{"compound": "LaNi3Zn2", "space_group": "Cmcm", "system": "(110)-oriented surface, d_slab = 6.1 Å", "method": "DFT (PBEsol)", "work function φ [eV]": 3.50}